Computed values

wurtzite Zn0.67Mg0.33O doped with Al (8.33% of cation sites), charge-compensated by cation vacancies (4.17% of cation sites), cell and ions relaxed to zero stress, single Zn26Mg16Al4O48 SQS cell by r2SCAN+rVV10 -> mean atomic charge of O from Bader analysis -1.49 e
ZrO2 in the tetragonal P42/nmc phase with 12.5% titanium substitution on the cation sublattice, epitaxial constraint: polar phase (001), biaxial strain 0%, orientation of lowest energy for this phase, 1 SQS, Zr28Ti4O64 by r2SCAN+rVV10 -> mean atomic charge of O from Bader analysis -1.32 e